[r2SCAN+rVV10] initially unmodified, bare monoclinic WO₃(001) in which 1.8 O per square nanometre have each given way to 2 Cl, in-plane supercell area: 1.08 nm2 (remark: from a provisional projection): mean Cl-W ICOHP (added Cl bonded to 1 W) = -5.02 eV, mean Cl-W bond order ICOBI (added Cl bonded to 1 W) = 0.85
[DFT-r2SCAN] amorphous In-Zn oxide (In:Zn = 1:3), In atom (bonded to 5 O; to 6 O without the defect; 2.50 Å from the defect) at an O vacancy (charge +2; the missing O was bonded to 1 In and 3 Zn; nearest metals Zn at 2.1 Å, Zn at 2.1 Å, In at 2.5 Å, Zn at 2.8 Å and In at 3.3 Å) (remark: not checked against measurements; a learned potential made the glass; without the cell's charged background, about 0.2 eV higher per unit of positive charge; with the core hole its sign may differ): initial-state In 1s binding-energy shift (relative to its element's mean in the defect-free film) = 0.35 eV, initial-state In 1s binding-energy shift (relative to the same atom without the defect) = 0.14 eV
[r2SCAN ΔSCF on r2SCAN+rVV10 geometries] clean, distorted cubic TaN(100) surface, C atom (bonded to 3 H and C; one of 8 alike) of intact adsorbed Ti(OiPr)4, θ = 0.65 nm⁻² (remark: not checked against measurements; the thin slab distorts; the surface is metastable, as it has a lower form; the slab is probably too thin, so it may be 0.4 eV off; the hole is probably overscreened in this small cell): core-level C 1s binding-energy shift (relative to C bonded to 3 H and C in gaseous Ti(OiPr)4, after adding the adsorbate-free surface's work function) = -1.06 eV, final-state (screening) part of the C 1s shift (relative to C bonded to 3 H and C in gaseous Ti(OiPr)4, after adding the adsorbate-free surface's work function) = -1.87 eV
[harmonic transition-state theory on r2SCAN+rVV10//rev-vdW-DF2] HCOOH* → COOH* + H* on Ru(0001) precovered with 0.6 cymene nm⁻², 1.59 nm² cell, cymene: p-cymene (remark: the same calculation in rev-vdW-DF2 missed its lab check on clean surfaces' barriers; any barrier to entering the layer is left out): log10 of the reaction probability per collision from the gas (300 °C, if the layer doesn't block it) = 0.0
[r2SCAN+rVV10 on r2SCAN geometries] hexagonal beryllia (P6₃mc), mode I cleavage on (0001), wz, stepped separation surface, lateral cell 5.39 Å by 5.39 Å, 60° between the in-plane vectors (remark: not checked against measurements; may depend on the slab's thickness): relaxed work of separation (both faces together, for the lowest structure found in r2SCAN) = 4.82 J/m²
[HSE06 on r2SCAN+rVV10 geometries] polar Pca2₁ phase of Hf₀.₅Zr₀.₅O₂ with 6.25 cat.% Pr and compensating vacancies on 1.56% of O sites, stress-free, one SQS (Hf₁₅Zr₁₅Pr₂O₆₃), homogeneous switching, polar layers become spacers and spacers become polar (remark: not checked against measurements; the saddle didn't fully converge; the band's highest image may be no saddle; may be too low, as this method's own top may lie elsewhere; another path to the same state is lower): switching barrier = 49.7 meV per formula unit
[transition-state theory on r2SCAN+rVV10] α-quartz SiO2(10-10) with 7.6 vicinal silanols per nm², etch step (*O)3SiF + Cl2(g) → (*O)2SiClF + *OCl (Cl2 breaking the Si-O back bond), 1.31 nm² cell (remark: this method missed its lab check on barriers; a lower path may exist; the reference surface relaxed to a lower form): log10 of the rate of crossing the barrier in s⁻¹ (from the gas at 1 Torr, per free site, 25 °C) = -54.6, log10 of the rate of crossing the barrier in s⁻¹ (from the gas at 1 Torr, per free site, 250 °C) = -30.1, log10 of the rate of crossing the barrier in s⁻¹ (from the gas at 1 Torr, per free site, 600 °C) = -16.9, log10 of the rate constant of crossing the barrier in s⁻¹ (from the adsorbed state, 25 °C) = -50.4, log10 of the rate constant of crossing the barrier in s⁻¹ (from the adsorbed state, 250 °C) = -23.6, log10 of the rate constant of crossing the barrier in s⁻¹ (from the adsorbed state, 600 °C) = -9.3
[r2SCAN with half a core hole] amorphous 3:1:1 indium-gallium-zinc oxide, O atom (neighbours Ga at 1.91 Å (which has 4 O), Zn at 2.05 Å (4 O), In at 2.27 Å (5 O), In at 2.32 Å (5 O); 2.73 Å from the defect) at an O vacancy (charge 0; the missing O was bonded to 3 In; nearest metals In at 1.7 Å, In at 1.9 Å, In at 2.0 Å, In at 3.6 Å and Zn at 3.7 Å), spectrum broadened by 1 eV, photon energies calibrated using the experimental ZnO peak (remark: such values missed their lab check; a learned potential made the glass): onset of the O K-edge absorption (where the cross-section reaches 0.25 Mb) = 530.86 eV, centroid of the O K-edge absorption (over 528 to 548 eV) = 538.41 eV, peak energy of the O K-edge absorption (1st of 3 peaks) = 534.0 eV, peak energy of the O K-edge absorption (2nd of 3 peaks) = 538.3 eV, peak energy of the O K-edge absorption (3rd of 3 peaks) = 547.1 eV
[r2SCAN-D4/SMD//B3LYP-D4] scission of the Si-N bond of SiF₃-NHSiH₃ (a Si3N4 model cluster) by OH⁻ in aqueous solution, 1 further explicit water, etchant at 1 mol/L, associative path (remark: this method missed its lab check; the change with temperature is unreliable; with so few waters the barrier may be far off; ωB97M-V's Si-N barriers are far below those from measured etch rates): log10 of the Eyring rate per bond in s⁻¹ (80 °C, 1 mol/L of etchant) = 3.8
[PBEsol on r2SCAN geometries] hexagonal Ti₂AlN (P6₃/mmc), Auᵢ migration (remark: not checked against measurements): migration barrier (within the (001) plane) = 0.16 eV, solution energy at the highest saddle (against bulk Au) = 1.63 eV
[DFT-HSE06] Ga vacancy near the pseudomorphic Al₀.₂₅Ga₀.₇₅N/GaN(0001) interface, 4.2 Å into GaN from interface 2, N-face GaN (0001̄) / Al₀.₂₅Ga₀.₇₅N, 4-fold N coordination (remark: one site in one model): net spin moment (charge state -1) = 2 μB, shortest distance across the vacancy, N-N (charge state -1) = 3.42 Å, largest Hirshfeld spin of one atom, on N (charge state -1) = 0.74 μB
[CCSD(T)//ωB97X-D3(BJ)] gas-phase ion-pair formation e⁻ + Sn(nBu)Cl2 → SnCl2⁻ + nBu⁺ (rearranged) + e⁻ (remark: not checked against measurements): thermochemical threshold energy at 0 K = 6.45 eV
[TASK] an In vacancy near the interface of Al2O3 on In0.5Ga0.5As(110), 2.6 Å into the In0.5Ga0.5As from interface 2, the lower (110) face of In0.5Ga0.5As against Al2O3, at a site bonded to 4 As (remark: one site in one model; includes a wider rearrangement of the stack; the carrier is trapped on other atoms nearby; the defect moves or rebonds away from this site; not converged with the cell's size; a charge may be bound only by the small cell; an unsure charge correction; the same calculation in HSE06 missed its lab check): effective correlation energy U (charge -2) = -0.49 eV
[DFT-r2SCAN] monoclinic HfO₂(001) after fluorination, with 7.6 bridging F per nm², recoil ejection of O from the surface, recoil of an O lying 0.21 Å below the topmost atom (2 O-Hf bonds to the surface) at 50° to the outward normal, random open azimuth, 1.06 nm² supercell at 0 K (remark: on a coarse k-mesh that may miss the band edges): calculated band gap of the slab (before the kick) = 4.82 eV
[RPBE + transition-state theory with a kT/h prefactor] a Si dangling bond (backed by two C and one O) near the interface of SiO2 on 3C-SiC(001), 0.7 Å into the 3C-SiC from interface 1, total charge 0, reaction: Si• + H2 → Si-H + H (remark: one path at one site in one model; the same calculation in HSE06 missed its lab check): log10 of the zero-point-corrected forward rate per second (at 125 °C) = 3.5, log10 of the zero-point-corrected forward rate per second (at 400 °C) = 7.5
[HSE06 on r2SCAN geometries] amorphous GaZnO_x (Ga/Zn = 2/1), O atom (bonded to 2 Ga and 1 Zn; 3.19 Å from the defect) at an O vacancy (charge +2; the missing O was bonded to 2 Ga and 1 Zn; nearest metals Ga at 2.0 Å, Ga at 2.3 Å, Zn at 2.5 Å, Ga at 3.1 Å and Ga at 3.4 Å) (remark: such values missed their lab check; a learned potential made the glass; includes a lasting rearrangement of the glass): quadrupole coupling C_Q of ¹⁷O = 4.61 MHz